First-principles data

| Crystal | Functional | Work of separation [J/m²] | Shortest distance across [Å] | Contact potential [eV] |
|---|---|---|---|---|
| orthorhombic Nb₃B₄ (001)/TiSi₂ (111) [Fddd] | r2SCAN+rVV10 | 3.79 | 2.09 | -0.41 |